{"compound": "C16 Zr2Ni(101) surface", "space_group": "I4/mcm, tetragonal", "system": "terminated by Zr over Ni", "method": "DFT-r2SCAN", "specific surface energy [J/m²]": 1.86}
{"compound": "wurtz-stannite Cu2ZnSiS4", "system": "neutral missing copper atom, Cu-rich regime", "method": "DFT-r2SCAN", "E_form [eV]": 0.52}